Calculated properties

At the PBEsol on HSE06 geometries level, carbon replacing oxygen paired with germanium replacing zirconium in monoclinic ZrO2 (space group P2_1/c) (charge -1, spin 1/2, on the O site with 4 Zr at a mean 2.21 Å, about C1 symmetry, nucleus: O with 3 Zr at 2.05 to 2.17 Å, 3.09 Å from the atom with the most spin) (remark: this charge is never the stable one) shows a ¹⁷O A_iso of -5.17 MHz, a ¹⁷O dipolar hyperfine coupling T (A∥ = a_iso + 2T) of -3.53 MHz, a C_Q(¹⁷O) of -0.63 MHz and a spin density integrated over the atom's Voronoi cell of 0.027 electrons. At the level of a mean-field microkinetic model on optB88-vdW//rev-vdW-DF2 (worse than guessing on published processes), the Ni(PF3)4/SiH3N(CH3)2 thermal ALD process for Ni2Si on Ni-terminated δ-Ni2Si(100) (indexed with b < a < c) (doses: 10 Pa for 2 s then 100 Pa for 10 s, with 5 s purges) (remark: this model missed its lab check; growth from the precursor alone may be false; saturation is unsure, as dense layers rebuild the surface; no growth of Ni2Si, with solid C favoured; that may be false, as this functional puts deposition too far uphill) shows a net Ni GPC at 100 °C of 0.0095 atoms/nm², a net Si GPC at 100 °C of 0.019 atoms/nm², a net Ni GPC at 200 °C of 0.018 atoms/nm², a net Si GPC at 200 °C of 0.035 atoms/nm², a net Ni GPC at 400 °C of 0.039 atoms/nm² and a net Si GPC at 400 °C of 0.077 atoms/nm². According to BEEF-vdW on rescaled rev-vdW-DF2 geometries, one Rh dopant at a first-layer Ta lattice site of the Ta(110) slab (remark: the same calculation in rev-vdW-DF2 missed its lab check on pure metals) has a substitution energy of Rh for Ta relative to bulk Rh and bulk Ta of -1.46 eV and a segregation energy ΔE_seg referenced to a like site 4.6 Å beneath the surface (negative values favour this site) of -0.16 eV. At the DFT-r2SCAN level, a Zn atom (bonded to 4 O at 1.97 to 2.01 Å) in amorphous InGaZnO_x (In/Ga/Zn molar ratio 1/1/4) (melt-quench model no. 5, without defects) (remark: such values missed their lab check; a learned potential made the glass) shows a ⁶⁷Zn quadrupolar coupling constant C_Q of -11.1 MHz and a η (EFG) of 0.78.